Simulation summary

Within r2SCAN+rVV10, a top Al atom (originally bonded to 6 F) carrying 1 NH2 (the surface has 1 F fewer) on α-AlF3(01-12) at the hexacoordinated surface site (1.92 nm² cell) is found to have a q_Bader(Al) of 2.63 e, a Σq_Bader over the ligands of -0.77 e, an Al atom outward displacement of 0.06 Å, a shortest bond length between the Al atom and the surface of 1.86 Å and a CN of Al to the surface (remaining bonds, excluding ligands) of 4.

An ordered monolayer of the thiol C11H22S (R-SH → RS* + ½ H2, R = undec-10-enyl) on bare Ag(111) (3.97 molecules per nm², 2 per cell) was studied in rev-vdW-DF2 (remark: this kind of calculation missed its lab check; without the metal adatoms that real thiolates bind; such changes were mostly too negative), where its work function difference (coated minus uncoated) equals -0.46 eV.

An O atom (bonded to 3 In and 1 Zn; 3.12 Å from the defect) at an O vacancy holding one H (charge -1; as H on metal; the missing O was bonded to 3 In; nearest metals In at 1.7 Å, In at 2.3 Å, In at 2.5 Å, In at 3.0 Å and In at 3.0 Å) in amorphous ternary oxide containing indium and zinc in a mole ratio of 2 to 1 was studied in r²SCAN (remark: not checked against measurements; a learned potential made the glass; the structure isn't a minimum in HSE06; it may ionize in a larger cell; metals trap two of the electrons, and in HSE06 such forms are almost never as stable as charge +1; without the cell's charged background, about 0.2 eV higher per unit of positive charge; with the core hole its sign may differ), where its O 1s binding energy shift in the initial-state approximation, relative to the O mean in the pristine film equals -0.14 eV and its initial-state O 1s core-level binding energy shift relative to the same atom in the defect-free structure equals -0.15 eV.

Within ωB97M-V/C-PCM//B3LYP-D4, the aqueous cleavage of the Si-C bond of SiF3-CH2SiH3 (a cluster model of SiC or SiCO) by water (helped by ethylenediamine) (3 further explicit waters, etchant at 1 mol/L, an alternative to the lowest path found, associative path) (remark: this method missed its lab check) is found to have a Gibbs energy of activation at 25 °C taken as the largest increase from the reactants or any preceding minimum of 140.6 kJ/mol.

the reaction Rh(hfac)(CO)2(g) + AlH3(N(CH3)3)(g) → Rh(s) + AlH2(hfac)(g) + N(CH3)3(g) + 2 CO(g) + 1/2 H2(g) (hfac: hexafluoroacetylacetonate) was studied in r2SCAN+rVV10//rev-vdW-DF2 (remark: this method missed its lab check, putting depositions too far uphill), where its reaction energy from total electronic energies equals 0.34 eV, its ΔG_rxn (200 °C, each gas at 1 bar) equals -1.51 eV, its ΔG_rxn (300 °C, each gas at 1 bar) equals -1.86 eV and its ΔG_rxn (400 °C, each gas at 1 bar) equals -2.21 eV.

The lithium–calcium complex (Li_Ga–Ca_Ga) in beta-gallium oxide (charge -2, spin 1/2, on the Ga site with 4 O at a mean 1.84 Å and the Ga site with 6 O at a mean 2.00 Å, about C1 symmetry, nucleus: Ga with 6 O at 1.93 to 2.03 Å, 1.93 Å from the atom with the most spin) was studied in HSE (remark: the isotropic part lacks core polarization), where its gallium-69 hyperfine parameter along the principal axis of weakest coupling equals -83.5 MHz, its ⁶⁹Ga A-tensor eigenvalue of intermediate magnitude equals -85.0 MHz and its principal value of A(⁶⁹Ga) with the greatest magnitude equals -86.7 MHz.

Within DD-RSH-CAM, an arsenic substitutional on aluminum (As_Al) in Ga3AlP4 (P-43m) (an ordered alloy) is found to have a nearest-neighbor As-P distance (charge state +2) of 2.34 Å, a displacement of As from the lattice site in charge state +2 of 0.01 Å, a nearest-neighbor As-P distance (charge state -1) of 2.38 Å and a displacement of As from the lattice site in charge state -1 of 0.99 Å.

Within r²SCAN, an O atom (bonded to 1 In and 2 Ga; 2.91 Å from the defect) at an O vacancy (charge +2; the missing O was bonded to 3 In and 1 Ga; nearest metals In at 2.1 Å, Ga at 2.4 Å, In at 2.5 Å, In at 2.7 Å and Ga at 3.3 Å) in amorphous ternary oxide containing indium and gallium in a mole ratio of 3 to 1 (remark: not checked against measurements; a learned potential made the glass; without the cell's charged background, about 0.2 eV higher per unit of positive charge; with the core hole its sign may differ) is found to have an O 1s binding energy shift in the initial-state approximation, relative to the O mean in the pristine film of -0.17 eV and an initial-state O 1s core-level binding energy shift relative to the same atom in the defect-free structure of -0.02 eV.

An O atom (bonded to 2 In and 1 Ga; 2.67 Å from the defect) at interstitial H (charge -1; as a hydroxyl; nearest metals Ga at 2.5 Å, In at 2.6 Å, In at 2.7 Å, In at 3.0 Å and In at 3.2 Å) in amorphous mixed oxide of indium, gallium and zinc in the atomic proportions 2:3:1 was studied in r²SCAN (remark: not checked against measurements; a learned potential made the glass; it may ionize in a larger cell; metals trap two of the electrons, and in HSE06 such forms are almost never as stable as charge +1; without the cell's charged background, about 0.2 eV higher per unit of positive charge; with the core hole its sign may differ), where its O 1s binding energy shift in the initial-state approximation, relative to the O mean in the pristine film equals -0.82 eV and its initial-state O 1s core-level binding energy shift relative to the same atom in the defect-free structure equals -0.09 eV.

Within HSE, an interface-adjacent O vacancy for o-Hf0.5Zr0.5O2(100) on a-Al2O3 (4.6 Å into the orthorhombic Hf0.5Zr0.5O2 from interface 2, at a site bonded to 1 Hf + 2 Zr) (remark: one site in one model) is found to have a net spin moment of the cell at charge +1 of 1 Bohr magnetons, a shortest distance between neighboring atoms across the vacancy, Hf-Zr, charge state +1 of 3.64 Å and a maximum on-site spin moment from Hirshfeld partitioning, on Zr, charge state +1 of 0.30 Bohr magnetons.

Within RPBE on rescaled r2SCAN geometries, a free-standing 1.32 nm diameter [001] nanowire of ZrSi2 (Cmcm) (30 atoms per repeat, as Zr10Si20, 300 K, current along the wire) (remark: not checked against measurements) is found to have a G_ball (ΔE_F = -0.2 eV) of 4.77 G₀, a G_ball (ΔE_F = -0.1 eV) of 4.07 G₀, a G_ball (ΔE_F = +0.1 eV) of 5.68 G₀ and a G_ball (ΔE_F = +0.2 eV) of 7.51 G₀.

La on Hf's site next to interstitial Li in monoclinic HfO2 (P21/c) (charge +2, spin 1, about C1 symmetry, nucleus: Hf with 7 O at 2.01 to 2.38 Å and 1 Li at 2.78 Å, 3.96 Å from the atom with the most spin) was studied in HSE (remark: the isotropic part lacks core polarization), where its ¹⁷⁷Hf Fermi contact hyperfine interaction equals -13.1 MHz and its ¹⁷⁷Hf dipolar HFC A_dip (A∥ = A_iso + 2A_dip) equals 0.52 MHz.

Within r2SCAN-D4//ωB97X-D3(BJ), the gas-phase dissociation LaCp2(SH) → LaCp2 + SH (remark: not checked against measurements) is found to have a bond strength (BDE, 0 K) of 3.91 eV.

Within optB88-vdW//rev-vdW-DF2, N2O(ads) → N2(ads) + O(ads) on Ru(0001) at an O precoverage of 9.8 nm⁻² (1.02 nm² cell) (remark: the same calculation in rev-vdW-DF2 missed its lab check on clean surfaces' barriers; the barrier may be too high, as the path starts above the reactants' lowest state) is found to have an E_TS − E_IS, with the adsorbed reactant as initial state of 0.37 eV, a reverse reaction barrier with respect to separately adsorbed products of 2.66 eV, an apparent activation energy relative to the gas-phase reactant of -0.35 eV and a coverage-induced shift of the transition-state energy from its clean-surface value, both relative to the gas phase of 0.82 eV.

Within r²SCAN, a beryllium substitutional on zirconium (Be_Zr) in HZO (P21) (an ordered alloy) (remark: this charge state isn't settled) is found to have a Bader charge on Be for defect charge state q = +3 of 1.77 e, a Bader charge on Be for defect charge state q = +2 of 1.77 e, a Bader charge on Be for defect charge state q = 0 of 1.78 e and a Bader charge on Be for defect charge state q = -2 of 1.76 e.

A phosphorus substitutional on oxygen (P_O) in zirconium silicate (I41/amd) (with the pure elements as reservoirs) was studied in rev-vdW-DF2 with HSE06 band edges (remark: not checked against measurements), where its formation energy (E_F = E_g/2) equals 8.49 eV and its lowest-formation-energy charge state at midgap equals 1 e.

Within GGA-PBEsol, the band of the W-F stretch of F bonded to W (mixed with the bend of OH bonded to Ga and W; the higher in wavenumber of 2 such; one mode per cell) at the reacting site after the step O-H* + WF6 → O-WF5* + HF on OH-terminated amorphous InGaZnO4 (6.9 OH nm⁻²) (1.2 nm² cell) (remark: one small patch, and a learned potential made the glass; the product may have lower forms) is found to have a mean length of the bonds involved in the stretch of 1.868 Å.

Random substitution of titanium by zirconium in titanium disilicide (Fddd) (24.8 per 100 lattice sites, or 74% of the Ti sites) was studied in r2SCAN on PBEsol geometries, where its density of states at the Fermi level equals 0.33 states/(eV atom).

Substitutional ruthenium (Ru_Ge) in germanium-I (at the measured lattice, charge -1, spin 1/2, about C3v symmetry, nucleus: Ge with 4 Ge at 2.44 to 2.45 Å, 8.08 Å from the atom with the most spin, mean of 3 alike) was studied in r2SCAN on HSE06 geometries (remark: sensitive to the k-mesh), where its spin density integrated over the atom's Voronoi cell equals 0.009 electrons.

H2O2/HCl oxidation of the Ge-Ge bond in GeH(GeH3)(OH)-GeH3, a cluster model of germanium, in water (3 further explicit waters, etchant at 1 mol/L, its parts already together, multistep oxidation) was studied in ωB97M-V/SMD//B3LYP-D4 (remark: this method missed its lab check; no saddle was found, so a constrained structure stands in for it), where its activation free energy from the separated reactants to the first transition state (Ge–O bond formation) at 25 °C equals 14.1 kJ/mol.

Within r²SCAN, the SnS-type PbSe monolayer (relaxed from a polar start) (remark: not checked against measurements; it has no polar well) is found to have a VBM energy with the top-side vacuum level set to zero of -4.630 eV and an energy of the conduction band bottom with the top-side vacuum level set to zero of -2.935 eV.

The 12 Zn atoms in amorphous ternary oxide containing gallium and zinc in a mole ratio of 5 to 1 (defect-free, quenched sample 5) was studied in LAK on r2SCAN geometries (remark: such values missed their lab check; a learned potential made the glass), where its mean absolute C_Q(⁶⁷Zn) (all sites) equals 18.1 MHz and its average absolute ⁶⁷Zn NQCC (C_Q) across the 10 sites bonded to 4 O atoms equals 18.3 MHz.

The reaction W-O + HF → W-F + H-O of one molecule with one W-O bond in glassy WO3 (at one 1.93 Å bond picked as typical, with the attacked W bonded to 6 O, and the leaving O to 2 W at an angle of 109° to the bond) was studied in r2SCAN+rVV10 (remark: barely checked against measurements; a learned potential made the glass; its cells are open ones, with large voids; probably about 0.2 eV too low, to judge by coupled cluster on molecules; the search is unsure in glasses with a metal; the attacked bond doesn't fully break), where its saddle-point energy (isolated molecule + pristine glass taken as zero) equals 0.34 eV and its activation energy relative to the molecule's lowest-energy state next to the bond equals 0.82 eV.

Within DD-PBE0 on HSE06 geometries, the carbon–magnesium complex (C_i–Mg_Si) in 4H-silicon carbide (4H polytype, charge +1, spin 1/2, on the quasi-cubic site of Si, about Cs symmetry, nucleus: Si with 4 C at 1.87 to 1.88 Å, 2.52 Å from the atom with the most spin, mean of 2 alike) (remark: the isotropic part lacks core polarization) is found to have an isotropic hyperfine constant a(²⁹Si) of -43.4 MHz and an axial component b of the ²⁹Si hyperfine tensor (A∥ = a + 2b) of -1.88 MHz.

the reaction Ni(EtCp)2(g) + 2/3 Si3H8(g) → NiSi2(s) + 2 cyclo[C(CHCH3)CHCHCHCH](g) + 11/3 H2(g) was studied in ωB97M-V with measured sublimation enthalpies and rev-vdW-DF2's formation energy of the solid (remark: this method missed its lab check), where its Δ_rH(298 K) equals 0.00 eV.

Zr on Si's site next to interstitial O in α-quartz SiO2 (P3221) (net spin 1 μB at charge +1 and 0 μB at charge 0) was studied in DD-r2SCAN (remark: it has rearranged away from the named sites; one vibration describes it poorly; such barriers missed their lab check, and real ones can be far lower), where its non-radiative electron-capture barrier by Marcus theory, starting from charge state +1 equals 2.00 eV, its E_b,p (classical, CC diagram, q = 0 before capture) equals 0.47 eV and its Marcus barrier height for hole trapping at the defect with charge 0 equals 0.04 eV.

Within DD-r2SCAN, Sc on Al's site next to a vacancy of Al in wurtzite AlN (P63mc) (net spin 1 μB at charge -2 and 0 μB at charge -3, in a metastable form at charge -2) (remark: such values missed their lab check) is found to have a PL FWHM (0 K, electron capture, initial charge -2) of 0.55 eV and a photoluminescence linewidth at 0 K for recombination of a valence-band hole with the defect in charge state -3 of 0.50 eV.

A Hf atom (bonded to 4 I, and to 2 O of the surface) of intact adsorbed HfI4 on pristine monoclinic ZrO2(-111) (coverage 0.75 per nm²) was studied in r2SCAN on r2SCAN+rVV10 geometries, where its atoms-in-molecules (AIM) charge on Hf in the ground state equals 2.26 e, its Bader atomic charge q(Hf) in the core-hole final state, hole charge counted equals 2.12 e and its increase in the adsorbate's Bader electron population with the core hole (an overestimate of the charge transfer) equals 0.38.

Within transition-state theory on r2SCAN+rVV10, the etch step (*Si)SiI3 → *SiI + SiI2(g) (SiI2 leaving; once the site has reacted with 2 HI) on silicon (100) surface in the 2×1 reconstruction with one hydrogen atom at each end of every dimer (1.18 nm² cell) (remark: this method missed its lab check on barriers; the products lie above the transition state) is found to have a common logarithm of the barrier-crossing rate coefficient in s⁻¹ at 25 °C of -8.4, a common logarithm of the barrier-crossing rate coefficient in s⁻¹ at 250 °C of 0.9 and a common logarithm of the barrier-crossing rate coefficient in s⁻¹ at 600 °C of 5.8.

A suspended (112)-oriented film, 1.09 nm in thickness, of niobium phosphide (I41md) (10 atomic layers, unlike faces with the top one Nb-terminated, with 3.4 O atoms/nm² adsorbed in an ordered layer on the top face, 300 K, current along [11-1]) was studied in PBEsol + non-self-consistent spin-orbit coupling on rescaled r2SCAN geometries (remark: not checked against measurements), where its ballistic conductance per unit width at E − E_F = -0.2 eV equals 1.74 G₀/nm, its ballistic conductance per unit width at E − E_F = -0.1 eV equals 2.29 G₀/nm, its ballistic conductance per unit width at E − E_F = +0.1 eV equals 2.07 G₀/nm and its ballistic conductance per unit width at E − E_F = +0.2 eV equals 2.60 G₀/nm.

Within rev-vdW-DF2, Ni(dmap)2 adsorbed on Al/Ni-terminated NiAl(110) precovered with 4.9 Al(CH3) per nm² (1.64 nm² cell, dmap: 1-dimethylamino-2-propoxide) (remark: the layer rearranges into a higher form than its reference, and a lower one may exist; an adsorbed state may be short-lived) is found to have a Bader charge on the adsorbate (net) of -0.19 e, a change in work function due to adsorption of -0.48 eV and an upper end of the adsorbate's harmonic vibrational spectrum of 3072 cm⁻¹.

Within r2SCAN with semicore states, an O atom (bonded to 1 In and 2 Ga at 1.83 to 2.11 Å) in amorphous mixed oxide of indium, gallium and zinc in the atomic proportions 3:2:1 (defect-free, quenched sample 6) (remark: such values missed their lab check; a learned potential made the glass) is found to have a ¹⁷O C_Q of 4.90 MHz.